formula & symmetry & system & method & remark & result \\
\hline
Ti3Mo2Pt & P4/mmm & - & PET-OMat-S (machine-learned potential) & - & arithmetic mean of the Voigt and Reuss shear moduli 30.24 GPa; VRH Young's modulus 85.78 GPa; elastic modulus C$_{11}$ 223.2 GPa; elastic modulus C$_{12}$ 164.5 GPa; elastic modulus C$_{13}$ 135.3 GPa; elastic modulus C$_{33}$ 260.4 GPa \\
LuPd$_4$In & F$\bar{4}$3m & same cell size and shape as LuCu$_4$In & SevenNet-0 (machine-learned potential) & - & lowest optical phonon frequency at Γ (imaginary shown as negative) -78.01 cm^-1 \\
In$_2$Pd$_3$Zn & P4/mmm & - & GGA-PBEsol & - & lowest optical phonon frequency at Γ (imaginary shown as negative) 74.29 cm^-1; phonon contribution to the basal-plane electrical resistivity at 300 K 11.12 μΩ·cm; phonon-limited resistivity along the c axis at 300 K 11.94 μΩ·cm; total EPC strength λ 0.503; mean free path of electrons at 300 K 10.53 nm \\
chalcopyrite copper indium selenide & - & biaxially strained by +1.6% in the (110) plane & GGA-PBEsol & - & elastic strain energy 3.940 meV per atom; average in-plane stress (tensile positive) 1.639 GPa \\
Sc$_3$Zn$_2$Ge & P$\bar{3}$m1 & - & HSE06 & - & lowest optical phonon frequency at Γ (imaginary shown as negative) 109.0 cm^-1 \\
Sr$_2$In & I4/mmm & - & optB88-vdW & - & atomic volume 40.4 Å³ per atom \\
Sn3PtS4Se2Te2 & Cm & - & r2SCAN+D3(BJ) & - & average nearest-neighbor distance around Pt (CN = 6) 2.537 Å; average nearest-neighbor distance around Sn (CN = 6) 2.687 Å \\
CoCu$_2$In & P4/mmm & same cell size and shape as PdCu$_2$In & SCAN & - & calculated energy gap 0.00 eV \\
Ti$_5$Pd & Cmmm & under uniaxial strain of +2% in the [100] direction & BEEF-vdW & - & N(E) within ~0.2 eV of E$_F$ 1.500 states/eV per atom; elastic strain energy 0.488 meV per atom; applied uniaxial stress (σ > 0 for tension) 0.821 GPa \\
YFI2 & P63/mmc & +1.5% biaxial strain in the (11-20) plane & HSE06+D3 & without LO-TO splitting & top zone-centre optical mode 300 cm^-1 \\
Ba$_2$CaSeO$_6$ & Fm$\bar{3}$m & - & GGA-PBEsol & without LO-TO splitting & top zone-centre optical mode 711 cm^-1 \\
Mg2SCl2 & P-3m1 & - & r2SCAN+D3(BJ) & - & E$_f$ -2.03 eV atom⁻¹ \\
Zr2InMg & P4/mmm & - & r2SCAN+SOC & - & N(E) within ~0.2 eV of E$_F$ 0.840 states/eV per atom; mean magnitude of the group velocity on the Fermi surface 3.418 10⁵ m/s \\
Zr2CuAs4 & P-4m2 & - & LDA & - & N(E) within ~0.2 eV of E$_F$ 0.258 states/eV per atom; arithmetic mean of the Voigt and Reuss shear moduli 59.19 GPa; VRH Young's modulus 153.6 GPa; elastic modulus C$_{11}$ 211.5 GPa; elastic modulus C$_{12}$ 97.34 GPa; elastic modulus C$_{13}$ 98.55 GPa \\
HfNbMo$_2$N$_4$ & P2/m & - & PET-MAD-S 1.6 (machine-learned potential) & - & arithmetic mean of the Voigt and Reuss shear moduli 180.9 GPa; VRH Young's modulus 445.8 GPa; polycrystalline Poisson's ratio ν (Hill average) 0.232; longitudinal wave velocity of the polycrystalline aggregate 7.170 km/s; shear sound speed (polycrystalline) 4.234 km/s; Debye temperature derived from elastic moduli 634.1 K \\
Cd6ZnSe3Te4 & R3m & - & r²SCAN & without LO-TO splitting & top zone-centre optical mode 216 cm^-1 \\